Simulation summary

According to EAM (force field), Mg5 Pd1 (#123) (remark: doubtful: it relaxed to a cell whose proportions differ from the given one's by over 8%; without LO-TO splitting) has a top optical phonon of 263 cm⁻¹.
At the r2SCAN level, B2 Ba1 O6 Sn1 (#148) (remark: without LO-TO splitting) shows a top optical phonon of 1240 cm⁻¹.
At the r2SCAN level, Ti2CoSi (F-43m) (on the lattice of Ti2CoGa) (remark: without LO-TO splitting) shows a top optical phonon of 316 cm⁻¹.
According to r2SCAN, Bi3 Ge2 Mg2 P1 (#5) (applied [001]–[010] shear of +6.75%) (remark: without LO-TO splitting) has a top optical phonon of 348 cm⁻¹.